First-principles data

According to rev-vdW-DF2, the band of the antisymmetric deformation of CH3 bonded to Si (6 modes per cell) at the reacting site before the step O-SiMe3* + GaMe3 → O-GaMe2* + SiMe4 (earlier: SiMe3(NMe2) binds at O-H and loses NMe2 as HNMe2) on OH-terminated α-cristobalite SiO2(101) with 4.9 single Si-OH groups per nm² (simulation cell of 1.6 nm²) (remark: such values missed their lab check in r2SCAN+rVV10) has an intensity-weighted band center in the harmonic approximation of 1414 cm^-1.
At the HSE06 at r2SCAN's lattice level, a vacancy–N defect pair (VGa–NP) in zincblende gallium(III) phosphide (charge -1, C3v symmetry, local vibrational mode: the highest of 2, 2-fold degenerate) (remark: the cell may be too small) shows a vibrational wavenumber in the harmonic approximation using a cell with 64 sites and a single k point of 661 cm^-1.
According to HSE06 at r2SCAN's lattice, Be on In's site next to Si on In's site in zinc-blende InP (space group F-43m) (charge 0, Cs symmetry, local vibrational mode: the 2nd highest of 12 found about its light atoms) (remark: further local modes may be missing; the cell may be too small) has a vibrational wavenumber in the harmonic approximation using a cell with 64 sites and a single k point of 456 cm^-1.
According to r2SCAN+rVV10, the band of the symmetric N-C stretch of CH3 bonded to N (4 modes per cell) at the reacting site after the step Hf(NMe2)4 → Hf(NMe2)3* + NMe2* on bare Al(111) (1.1 nm² cell) (remark: such values missed their lab check in r2SCAN+rVV10; the product may have lower forms) has an intensity-weighted band center in the harmonic approximation of 962 cm^-1 and a ν̃_harm with H replaced by ²H of 829 cm^-1.
According to DFT (PBEsol), the band of the skeletal bend at N bonded to two C, Hf and Si (mixed with the skeletal bend at Si bonded to two C, N and O; one mode per cell) at the reacting site after the step SiMe2(NMe2)2 → SiMe2(NMe2)* + NMe2* on pristine m-HfO2(-111) surface (simulation cell of 1.3 nm²) (remark: such values missed their lab check in r2SCAN+rVV10; the product may have lower forms) has a harmonic frequency of 396 cm^-1.
According to r2SCAN+rVV10, the band of the antisymmetric C-H stretch of CH2 bonded to C and three Ru (one mode per cell) at the reacting site before the step Et* → CH2=CH2* + H* (earlier: Et is adsorbed alone) on clean (0001) surface of ruthenium (simulation cell of 1.0 nm²) (remark: such values missed their lab check in r2SCAN+rVV10) has a harmonic frequency of 2424 cm^-1 and a ν̃_harm with H replaced by ²H of 1789 cm^-1.
According to rev-vdW-DF2, the band of the bend of NH bonded to two Si (2 modes per cell) at the reacting site before the step Ru(dmbd)(CO)3 → Ru(dmbd)(CO)2* + CO (dmbd = 2,3-dimethylbutadiene) on β-Si3N4(0001) with NH2 and NH coverages of 6.0 and 6.0 nm⁻² (simulation cell of 1.5 nm²) (remark: such values missed their lab check in r2SCAN+rVV10) has an intensity-weighted band center in the harmonic approximation of 1191 cm^-1.
At the DFT (PBEsol) level, the band of the antisymmetric Si-Cl stretch of Cl bonded to Si (one mode per cell) at the reacting site after the step SiCl2(g) → SiCl2* (at neighbouring atoms of two dimers in one row (bare Ge and bare Ge)) on clean Si(001)-2×1 (2.4 nm² cell) (remark: the product may have lower forms) shows a harmonic frequency of 539 cm^-1.
According to PBEsol at r2SCAN's lattice, S on O's site next to a vacancy of O in wurtzite ZnO (space group P63mc) (charge 0, Cs symmetry, local vibrational mode: the 2nd highest of 3, in a phonon gap) (remark: its lab check passed, but had no case like this) has a harmonic vibrational frequency of 341 cm^-1.
At the r2SCAN+rVV10 level, a loss peak (mostly the umbrella of CH3 bonded to C; the lower in wavenumber of 2 such) in the infrared difference spectrum (after less before, reacting groups only, field normal to the surface, 20 cm-1 line width) of the step Et* + H* → C2H6 (earlier: C2H6 dissociates at a bond to H) on clean (110) surface of molybdenum (simulation cell of 1.1 nm²) (remark: such values missed their lab check in r2SCAN+rVV10; the product may have lower forms) shows a harmonic frequency of 1419 cm^-1.
According to rev-vdW-DF2, the band of the symmetric C-H stretch of CH3 bonded to Mg and Si (one mode per cell) at the reacting site after the step SiMe3(NMe2) → SiMe3* + NMe2* on MgO(100) (bare) (simulation cell of 1.4 nm²) (remark: such values missed their lab check in r2SCAN+rVV10; the product may have lower forms) has a harmonic frequency of 2914 cm^-1.
According to DFT (r2SCAN), a P–As defect pair (PN–AsN) in wurtzite gallium(III) nitride (charge 0, C1 symmetry, local vibrational mode: the highest of 3, mainly a stretch of Ga-P, in a phonon gap) (remark: its lab check passed, but had no case like this) has a harmonic vibrational frequency of 494 cm^-1.
At the RPBE at r2SCAN's lattice level, a vacancy–Mg defect pair (VC–MgSi) in 4H-silicon carbide (4H polytype, charge -1, Cs symmetry, local vibrational mode: the 3rd highest of 3, mostly of atoms other than the defect's Mg, in a phonon gap) (remark: its lab check passed, but had no case like this) shows a harmonic vibrational frequency of 675 cm^-1.
At the DFT (r2SCAN) level, a H–H defect pair (H_i–H_i) in A-lanthanum(III) oxide (charge 0, C2h symmetry, local vibrational mode: the highest of 4, mainly a stretch of H-H) shows a harmonic vibrational frequency of 4226 cm^-1 and a harmonic vibrational frequency of the doubly deuterated defect (both H → D) of 2990 cm^-1.
At the DFT (PBEsol) level, the band of the antisymmetric C-H stretch of CH3 bonded to Si (2 modes per cell) at the reacting site after the step SiH3CH3(g) → SiH2CH3* + H* (at the two atoms of one dimer (bare Ge and bare Ge)) on clean Ge(001)-2×1 (2.6 nm² cell) (remark: the product may have lower forms) shows an intensity-weighted band center in the harmonic approximation of 3039 cm^-1.
According to DFT (PBEsol), the band of the Al-O stretch of OH bonded to two Al (mixed with the Al-O stretch of OH bonded to two Al and Ru; one mode per cell) at the reacting site after the step O-H* + Ru(EtCp)2 → O-Ru(EtCp)* + EtCpH on hydroxylated α-Al2O3(0001), with 15.3 bridging OH per nm² (1.4 nm² cell) (remark: such values missed their lab check in r2SCAN+rVV10; the product may have lower forms; less sure, as it couples to atoms that were held) has a harmonic frequency of 609 cm^-1.
At the DFT (r2SCAN) level, a N–Ca defect pair (NO–CaY) in cubic yttrium(III) oxide (charge +2, C1 symmetry, local vibrational mode: the only one, mainly a stretch of O-N) (remark: its lab check passed, but had no case like this) shows a harmonic vibrational frequency of 1399 cm^-1, a harmonic frequency ω with nitrogen-15 substituted for the defect's nitrogen-14 atom of 1374 cm^-1 and a harmonic vibrational frequency with ¹⁸O substituted for ¹⁶O at an O site 1.27 Å from the defect N atom of 1363 cm^-1.
According to RPBE, a N–N defect pair (NS–NS) in 2H-molybdenum(IV) sulfide (space group P63/mmc, No. 194) (2H polytype, at the measured lattice, charge 0, D3h symmetry, local vibrational mode: the 2nd highest of 4, 2-fold degenerate) (remark: the structure may be metastable in r2SCAN) has a harmonic vibrational frequency of 659 cm^-1.